crystal & symmetry & system & theory & surface formation energy [J/m^2] \\
\hline
La3Ni3Sn4 & I-43d & (100) face, no spin & r2SCAN & 0.9 \\